TiTaO₄ (P2₁/c, No. 14) | PBE | magnetization M 0.2 μ_B/atom
NaBi (P4/mmm), neutral Bi interstitial, 32-atom cell, Bi-rich | PET-OMat-S (machine-learned potential) | defect formation energy 1.7 eV
3R-ZnIn₂S₄, V_S⁰ defect (next to 3 In), 28-atom cell, chemical potentials of the pure elements | PBE+D3(BJ) | defect formation energy 2.0 eV
CoMnP (Pnma) | PBE | magnetization M 1.0 μ_B/atom [measured: saturation moment per atom = 1 μB (approximate)]
Th₂Ag(101) (I4/mcm, No. 140), film 4.5 angstroms in thickness | PET-MAD-S 1.6 (machine-learned potential) | surface energy per unit area 1.2 J/m^2
TiAl2 (Cmmm), (100) surface, 3.9 Å film | r2SCAN | near-Fermi-level density of states (DOS, window half-width ≈ 0.2 eV) 0.684 states/eV per atom
NiO (I4/mmm, No. 139), Fe_Ni defect, biaxial ε∥ = +2.4% on (001), 25% Fe | PBE (remark: not the ground state) | unit-cell parameter a 3.045 Å | mean dopant–neighbour distance over the 6 closest atoms 2.128 Å | atomic volume change ΔΩ/Ω0 1.629 %
TaW(100) (Cmmm, No. 65), film 9.7 angstroms in thickness | MACE-MPA-0 (machine-learned potential) | surface energy per unit area 3.3 J/m^2